crystal  symmetry  system  method  remark  result
(001)-oriented Ag8Sn surface  I4/mmm  6.1 Å thick film  DFT-HSE06  doubtful  N(E) within ~0.2 eV of EF 0.225 states/eV per atom
(010)-oriented Hf2TiN surface  Immm  10.2 Å thick film  DFT-PBEsol  -  N(E) within ~0.2 eV of EF 0.725 states/eV per atom
UFeAs2  P4/nmm  -  MS-PBEl  -  N(E) within ~0.2 eV of EF 1.235 states/eV per atom; spin polarization ratio near the Fermi energy 38.13 %; maximum site-projected spin moment 0.742 Bohr magnetons
(001)-oriented CoTi2S4 surface  C2/m  5.1 Å thick film  DFT-PBEsol  -  N(E) within ~0.2 eV of EF 0.458 states/eV per atom
TaCo  P63/mmc  (10-10) surface, 8.6 Å film  DFT-r2SCAN  -  N(E) within ~0.2 eV of EF 1.109 states/eV per atom
LaRu2B2  -  (010) slab, around 9 angstroms thick, outermost lanthanum swapped out for neodymium  DFT-PBEsol  -  N(E) within ~0.2 eV of EF 1.006 states/eV per atom; spin polarization ratio near the Fermi energy 41.27 %; maximum site-projected spin moment 3.239 Bohr magnetons
(110)-oriented La5AgIn4 surface  P4/mmm  10.4 Å thick film  DFT-PBEsol  -  N(E) within ~0.2 eV of EF 1.004 states/eV per atom
Ni4Au3  I4/mmm  -  DFT-r2SCAN  -  N(E) within ~0.2 eV of EF 0.782 states/eV per atom; spin polarization ratio near the Fermi energy -59.91 %; maximum site-projected spin moment 0.750 Bohr magnetons
WPt2  Cmcm  (001) surface, 11.3 Å film  DFT-r2SCAN  -  N(E) within ~0.2 eV of EF 0.476 states/eV per atom
(001)-oriented Sc3SeS2 surface  Immm  5.6 Å thick film  MS-B86bl  -  N(E) within ~0.2 eV of EF 0.822 states/eV per atom
ZrVSnSe6  Cm  two-dimensional (2D) nanosheet, 1 layer thick  rVV10  -  N(E) within ~0.2 eV of EF 0.486 states/eV per atom; maximum site-projected spin moment 1.171 Bohr magnetons
(001)-oriented NbV6Mo2 surface  C2/m  8.7 Å thick film  GAM  -  N(E) within ~0.2 eV of EF 1.436 states/eV per atom
TaWMo  -  (100) slab, around 13 angstroms thick, outermost molybdenum swapped out for cobalt  HSEsol+SOC  -  N(E) within ~0.2 eV of EF 0.544 states/eV per atom
(110)-oriented Ta3W4Mo surface  P4/mmm  6.8 Å thick film  DFT-PBEsol  doubtful  N(E) within ~0.2 eV of EF 0.918 states/eV per atom
(001)-oriented YPdAl surface  Pnma  7.7 Å thick film  MS1  -  N(E) within ~0.2 eV of EF 0.761 states/eV per atom
(001)-oriented Mg5Ga2 surface  C2/c  11.3 Å thick film  HSE12s  -  N(E) within ~0.2 eV of EF 0.349 states/eV per atom
(001)-oriented Hf2Ta2C3 surface  C2/m  15.9 Å thick film  SCAN+rVV10  -  N(E) within ~0.2 eV of EF 0.369 states/eV per atom
HfGeTe  P4/nmm  (100) surface, 5.8 Å film  DFT-HSE06  -  N(E) within ~0.2 eV of EF 0.493 states/eV per atom
(11-20)-oriented ZrTiAs2 surface  P-3m1  5.5 Å thick film  DFT-PBEsol  -  N(E) within ~0.2 eV of EF 0.598 states/eV per atom
(110)-oriented Ti5Ru4Rh surface  P4/mmm  4.3 Å thick film  DFT-r2SCAN  -  N(E) within ~0.2 eV of EF 0.636 states/eV per atom
(10-10)-oriented Mg3RhPt2 surface  P-3m1  11.4 Å thick film  DFT-PBEsol  -  N(E) within ~0.2 eV of EF 0.405 states/eV per atom
(010)-oriented alpha-HfSb2 surface  -  11.2 Å thick film  rev-vdW-DF2  doubtful  N(E) within ~0.2 eV of EF 0.443 states/eV per atom
YNbAsO  P4/nmm  -  DFT-PBEsol  -  N(E) within ~0.2 eV of EF 0.521 states/eV per atom
HfTa4C5  I4/m  -  TASK  -  N(E) within ~0.2 eV of EF 0.258 states/eV per atom
NbV3Te8  R-3m  two-dimensional (2D) nanosheet, 1 layer thick  HSE06+D3(BJ)  -  N(E) within ~0.2 eV of EF 0.323 states/eV per atom; spin polarization ratio near the Fermi energy 23.02 %; maximum site-projected spin moment 1.872 Bohr magnetons
(11-20)-oriented Fe2CoNi surface  R3m  6.2 Å thick film  DFT-PBEsol  doubtful: the cells may differ in a second way, such as a distortion that only some of them made, so their differences needn't come from the stated change  N(E) within ~0.2 eV of EF 1.173 states/eV per atom; spin polarization ratio near the Fermi energy -61.69 %
La2Ir2Cu  Immm  -  DFT-r2SCAN  -  N(E) within ~0.2 eV of EF 0.564 states/eV per atom
Y3Rh2PdIn3  P-62m  -  SCAN+rVV10  -  N(E) within ~0.2 eV of EF 0.643 states/eV per atom
Mg3YZn3  P63/m  (0001) surface, 11.4 Å film  r2SCAN+D3(BJ)-ATM  -  N(E) within ~0.2 eV of EF 0.568 states/eV per atom
(10-10)-oriented LaScCu4 surface  P6/mmm  3.7 Å thick film  rev-vdW-DF2  doubtful  N(E) within ~0.2 eV of EF 0.980 states/eV per atom
(001)-oriented LaPtGa2 surface  Cmcm  8.6 Å thick film  DFT-PBEsol  -  N(E) within ~0.2 eV of EF 0.987 states/eV per atom
(100)-oriented MgPd5Zn2 surface  I4/mmm  6.1 Å thick film  DFT-r2SCAN  doubtful  N(E) within ~0.2 eV of EF 0.308 states/eV per atom